| Formula | Symmetry | Case | Method | Remark | Result |
|---|---|---|---|---|---|
| HfAlC2 | P4/mmm | - | revTPSS | - | density of states within about 0.2 eV of the Fermi energy 0.584 states/eV per atom; average Fermi velocity 4.416 10⁵ m/s |
| Pb2GeS3 | P-3m1 | - | SevenNet-l3i5 (machine-learned potential) | - | C44 44.58 GPa |
| MoPdGe | P4/nmm | - | rev-vdW-DF2 | - | E_f -0.1 eV/atom |
| ordered Sn0.5Si0.5O2 | P-3m1 | - | HSE06@PBE | - | theoretical band gap 3.5 eV |
| Mn2Co2N | P4/mmm | +2% biaxial strain in the (110) plane | DFT (r2SCAN) | - | theoretical band gap 0.0 eV |
| GeIn2Te4 | - | 2D form, using the GeBi2Te4 cell parameters | DFT-PBEsol | doubtful | density of states within about 0.2 eV of the Fermi energy 0.199 states/eV per atom |
| cubic perovskite magnesium zirconate | - | - | PET-OMat-S (machine-learned potential) | - | cell volume per atom 14 Å^3/atom |
| HfSnSe4 | - | 2D form | DFT-PBEsol | - | vacuum work function 5.8 eV |
| Sc2BiAlO6 | R3 | - | revPBE | - | electron effective mass 0.89 m_e |
| ZrCoP | F-43m | - | SevenNet-0 (machine-learned potential) | - | E_f -0.9 eV/atom |
| TiHfCN | P4/mmm | - | DFT (r2SCAN) | - | lattice parameter a 3.174 Å; unit cell dimension c 4.393 Å; calculated density 9.470 g/cm³; average nearest-neighbor distance 2.197 Å; shortest Hf–X distance (X in the first shell) 2.197 Å; longest Hf–neighbour distance in the first coordination sphere 2.244 Å |
| Zn2SSe | P3m1 | +3% biaxial strain in the (0001) plane, other dimensions held | HSE06@PBE | - | theoretical lowest direct bandgap 2.361 eV |